At the r2SCANh level, pyrochlore Nd2Sn2O7 shows an optical permittivity ε_opt of 3.96, a minimum optical phonon frequency at q = 0 of 64 1/cm and a highest zone-centre vibrational frequency including the LO shift of 725 1/cm.
At the Meep, on r2SCAN with the gap of HSE06 level, Al2VO5 in Cmcm shows a polarization extinction ratio (PER) of the wire grid at 248 nm of 4.9 dB and a WGP transmission T (λ = 248 nm) of 83 %.
According to DFT-r2SCAN, orthorhombic YPtIn4 in #63 has a G-modulus of 32 GPa and a modulus of elasticity in tension of 86 GPa.
As measured, BaSn(PO4)2 (C2/m) has a density of 4.369 g/cm³ (single crystal, 298 K, X-ray density, single-crystal X-ray diffraction). At the r2SCAN+rVV10 level, BaSn(PO4)2 in C2/m shows a density ρ of 4.44 g/cm^3, a signed distance to the hull of all other phases (positive above) of -32 meV/atom and a cohesive energy of the solid of 5.61 eV atom⁻¹.
According to Boltzmann equation in r2SCAN, stillwellite-type LaSiBO5 in #144 has a Wigner coherence term as a fraction of the total lattice thermal conductivity at 300 K (r2SCAN, Boltzmann transport) of 9.87 %, a ratio of maximum to minimum directional lattice thermal conductivity at 300 K from the Boltzmann transport equation with the r2SCAN functional of 1.72, a lowest directional κL at 300 K (r2SCAN) of 3.07 W/m-K, a ⟨Γ/ω⟩ (phonon BTE, r2SCAN, 300 K) of 1.63 % and a Tr(κL)/3 at 300 K from DFT (r2SCAN) and the Boltzmann transport equation of 3.82 W/m-K.
At the DFT-r2SCAN level, monoclinic Cu2HgSiTeS3 in #8 shows a highest principal lattice thermal conductivity (LTC) at 300 K from an r2SCAN phonon BTE calculation of 1.10 W/m-K.
According to DFT-r2SCAN, orthorhombic NpRu6Al5 in #65 has an E_f of -0.67 eV atom⁻¹.
At the DFT-r2SCAN level, orthorhombic PrMg2Rh in #63 (remark: 4f moments left out) shows a net magnetic moment μ of 0.00 Bohr magnetons per atom.
At the DFT-r2SCAN level, α-Ca3N2 shows a G-modulus of 36 GPa and a modulus of elasticity in tension of 93 GPa.
According to r2SCAN+rVV10, Bi2AlSe2BrCl4 in P-1 has a net magnetic moment μ of 0.00 Bohr magnetons per atom.
According to DFT-PBEsol, orthorhombic Y3Ru in #62 has a calculated E_gap of 0.00 eV.
At the perturbation theory (r2SCAN) level, tetragonal Mg3HgTe4 in #121 (temperature: 600, bands: hse06, carriers: holes, doping: 19) shows an electronic dielectric constant supplied to AMSET of 6.1.
According to DFT-r2SCAN, Na3SbO4 in P2/c has a net magnetic moment μ of 0.00 Bohr magnetons per atom.
According to DFT-r2SCAN, hexagonal Zr5Sn3Se in #193 has a density ρ of 7.60 g/cm^3, a signed distance to the hull of all other phases (positive above) of -38 meV/atom, a cohesive energy of the solid of 5.41 eV atom⁻¹ and a DOS at EF of 0.36 per eV per atom.
At the DFT-HSE06 level, Mg3ZnTe4 in I-42m shows a calculated E_gap of 3.00 eV.
According to r2SCAN+rVV10, rhombohedral As3Se2 in #166 has an E_f of -0.02 eV atom⁻¹.
At the r2SCAN+rVV10 level, MgGeO3 ilmenite shows a BTE-calculated LTC along the a axis at 300 K using r2SCAN of 19.36 W/m-K, a κ_lat,b (300 K, BTE, r2SCAN) of 19.36 W/m-K, a lattice contribution to the c-axis thermal conductivity at 300 K from Boltzmann transport theory at the r2SCAN level of 15.63 W/m-K, a phonon mean-free-path at a normalised accumulated thermal conductivity of 0.5 at 300 K (Peierls–Boltzmann equation, r²SCAN) of 71.9 nm, a direction-averaged phonon thermal conductivity of the isotopically pure crystal at 300 K from the Boltzmann transport equation with r2SCAN of 18.63 W/m-K and a four-phonon contribution to the total scattering rate of heat-carrying phonons at 300 K (BTE, r2SCAN) of 2.9 %.
At the r2SCAN+rVV10 level, Ti8C3N4 in P4332 shows a density ρ of 5.06 g/cm^3, a cohesive energy of the solid of 7.03 eV atom⁻¹ and a DOS at EF of 0.316 per eV per atom.
According to DFT-r2SCAN, hexagonal HfMn6Sn6(10-11) surface in #191 has a workfunction of 4.40 eV.
At the DFT-r2SCAN level, tetragonal Sn5SbTe4 in #139 shows a G-modulus of 24 GPa and a modulus of elasticity in tension of 62 GPa.
According to r2SCAN with the coupling to phonons, cubic Co3NiSi8 in #221 has a Sommerfeld constant from r2SCAN with any spin-orbit coupling correction included of 8.70 mJ/(mol K²).
According to G₀W₀@r2SCAN, before the exciton, wurtzite LiCl has a calculated G0W0 band gap without excitonic effects of 9.37 eV.
According to DFT-r2SCAN, monoclinic MgHf5N6 in #12 has a G-modulus of 180 GPa and a modulus of elasticity in tension of 440 GPa.
According to DFT-r2SCAN, monoclinic Sn2Te5 in #12 has a mean atomic volume of 33.4 A^3/atom.